First-principles data

α-cristobalite SiO2(101) surface with 4.9 single silanol groups per nm², Si atom (in a molecule with no bond to the surface; bonded to 3 H and N) of intact adsorbed SiH3(NiPr2), surface coverage 0.61 nm⁻² | PBEsol ΔSCF on r2SCAN+rVV10 geometries (remark: not checked against measurements) | Si 2p3/2 core-level shift (CLS) referenced to Si coordinated by 3 H and N in gas-phase SiH3(NiPr2) 0.30 eV